DFT results

rev-vdW-DF2 predicts that Rh(hfac)(CO)2 adsorbed on Rh(111) precovered with 5.7 NH per nm² (1.57 nm² cell, hfac: hexafluoroacetylacetonate) has a shortest Rh(adsorbate)–Rh(surface) bond length of 2.65 angstrom, a shortest C-Rh distance (adsorbate C, surface Rh) of 1.93 angstrom, a d(Rh–C) in the adsorbate of 2.01 angstrom, a longest intra-adsorbate C-O bond length of 1.26 angstrom, a longest intra-adsorbate Rh-O bond length of 2.12 angstrom and a r_max(C–C), adsorbate-internal bonds of 1.55 angstrom.